Simulation summary

Q: What does HSE give for lithium metagermanate in Cmc21?
A: The total magnetic moment per atom is 0.0 μ_B/atom.

Task: estimate the r²SCAN result for MgZnGa in Pnma.
Answer: solar absorptance αs (flat surface) 29 %, localized surface plasmon resonance quality factor −ε1/ε2 at 250 nm 2.53, reflectivity R(λ = 250 nm) 79 %, daylight transmittance at a film thickness of 10 nm 11 % and ΔR between polarizations at 250 nm 5 points

Task: estimate the r2SCAN+rVV10 result for Zr2CoIrBi2 in P-4m2.
Answer: electron effective mass m* 1.38 m_e

Task: estimate the DD-RSH-CAM with spin-orbit coupling result for Rb3BaSbTe in P-6m2.
Answer: calculated energy by which the lowest direct gap exceeds the band gap with the DD-RSH-CAM functional 0.00 eV